Computed values

Q: What does DFT-PBEsol give for a (100)-oriented surface of tetragonal Nb6NiCu (I4/mmm) (6.9 Å thick film)?
A: The surface formation energy is 2.3 J m⁻².

Task: estimate the DFT (LDA) result for a (001)-oriented surface of monoclinic Mg2GaAl2 (P2/m) (13.8 Å thick film) (remark: doubtful: it includes the strain energy of another functional's geometry).
Answer: surface formation energy 1.1 J m⁻²

Task: estimate the DFT (LDA) result for a (100)-oriented surface of tetragonal InAl4N5 (I-4) (7.1 Å thick film) (remark: doubtful: it includes the strain energy of another functional's geometry).
Answer: surface formation energy 3.6 J m⁻²

Task: estimate the DFT (LDA) result for a (010)-oriented surface of orthorhombic VCr3 (Cmcm) (8.0 Å thick film) (remark: doubtful: it includes the strain energy of another functional's geometry).
Answer: surface formation energy 3.6 J m⁻²

Q: What does HISS give for the (010) surface of Ti3C (Immm) (12.5 Å film) (remark: doubtful: it includes the strain energy of another functional's geometry)?
A: The surface formation energy is 2.0 J m⁻².

Q: What does DFT (r2SCAN) give for the (010) surface of SrAuSbSe3 (P21/m) (8.0 Å film) (remark: doubtful: it includes the strain energy of another functional's geometry)?
A: The surface formation energy is 0.2 J m⁻².

Task: estimate the SevenNet-0 (machine-learned potential) result for a (100)-oriented surface of tetragonal Mg2AgGaS4 (I-42m) (8.5 Å thick film).
Answer: surface formation energy 0.8 J m⁻²

Task: estimate the BEEF-vdW result for a (110)-oriented surface of pyrite-type SiN2 (4.7 Å thick film) (remark: doubtful: it includes the strain energy of another functional's geometry).
Answer: surface formation energy 4.4 J m⁻²